Calculated properties

| formula | symmetry | system | functional | remark | result |
|---|---|---|---|---|---|
| Ag2Te4IBr | C2 | - | an optimally tuned hybrid (PBE-based, with a spin-orbit correction) | - | excess of the minimum direct energy gap over E_g as predicted by the optimally tuned hybrid 0.11 eV |
| NaClO4·H2O | C2/c | - | an optimally tuned hybrid (PBE-based) | - | excess of the minimum direct energy gap over E_g as predicted by the optimally tuned hybrid 0.03 eV; tuned amount of Fock exchange in the short range 47.1 %; spread of the Wannier function used for tuning 2.55 Å² |
| KBr2F | P4/mmm | - | an optimally tuned hybrid (PBE-based, with a spin-orbit correction) | - | excess of the minimum direct energy gap over E_g as predicted by the optimally tuned hybrid 0.00 eV |
| SnHgTl2Se4 | I-42m | - | an optimally tuned hybrid (PBE-based, with a spin-orbit correction) | - | excess of the minimum direct energy gap over E_g as predicted by the optimally tuned hybrid 0.00 eV |
| BaCdS2 | Pnma | - | an optimally tuned hybrid (PBE-based, with a spin-orbit correction) | - | excess of the minimum direct energy gap over E_g as predicted by the optimally tuned hybrid 0.00 eV |
| Mg2AsN3 | Cc | - | an optimally tuned hybrid (PBE-based, with a spin-orbit correction) | - | excess of the minimum direct energy gap over E_g as predicted by the optimally tuned hybrid 0.00 eV |
| wurtzite beryllium oxide | - | - | an optimally tuned hybrid (PBE-based) | - | excess of the minimum direct energy gap over E_g as predicted by the optimally tuned hybrid 0.00 eV; tuned amount of Fock exchange in the short range 36.7 %; spread of the Wannier function used for tuning 0.81 Å² |
| TmHCl2 | P6_3/mmc | permittivity: PBEsol | an optimally tuned hybrid (PBE-based, from PBEsol's permittivity) | 4f levels left out | excess of the minimum direct energy gap over E_g as predicted by the optimally tuned hybrid 0.00 eV; tuned amount of Fock exchange in the short range 38.0 %; spread of the Wannier function used for tuning 1.68 Å² |